First-principles data

According to r2SCAN meta-GGA, alpha-AlNaO2 (space group R-3m, no. 166) has a bulk modulus K of 150 GPa.

According to r2SCAN meta-GGA, Y2AlSi2 (space group Immm) has a bulk modulus K of 92 GPa.